## InGa₂PAs₂ (space group No. 119)
PBEsol results
calculated smallest direct gap: 0.360 eV

## ordered In₀.₄Al₀.₆P(100) (space group No. 44), 8.0 Å film
HSE06@PBE results
calculated smallest direct gap: 2.120 eV

## germanium(001), 9.9 Å film, hydrogen-capped
optB88-vdW results
calculated smallest direct gap: 1.036 eV

## t-barium tetrafluorostannate
HSE06@PBE results
calculated smallest direct gap: 4.443 eV

## InAl2N3 (space group Cmc21)
PW91 results
calculated smallest direct gap: 2.405 eV

## 2H-aluminum phosphide(112̄0), 7.8 Å film
LDA results
calculated smallest direct gap: 1.851 eV
experiment: bulk AlP (zincblende, F-43m): smallest direct gap 3.62 eV (298 K)

## SnSSe (space group No. 6)
HSE06@PBE results
calculated smallest direct gap: 1.484 eV

## SnSi3 (space group P3m1), (11-20) surface, 8.1 Å film, hydrogen-capped
HSE03 results
calculated smallest direct gap: 2.392 eV